formula; system; theory; remark; result
bulk FE-Hf0.5Zr0.5O2 (Pca21); ordered alloy, at -1% biaxial strain in its (001) plane; r2SCAN+rVV10; not checked against measurements; spontaneous polarization normal to (001) (counted from cubic fluorite) 57.8 μC/cm²
bulk polar (Pca21) HfO2; stress-free; r2SCAN+rVV10; not checked against measurements; spontaneous polarization normal to (001) (counted from cubic fluorite) 54.8 μC/cm²
bulk PbZr0.5Ti0.5O3 with the polar tetragonal P4mm structure; ordered alloy, stress-free; r2SCAN+rVV10; not checked against measurements; spontaneous polarization normal to (001) 84.5 μC/cm²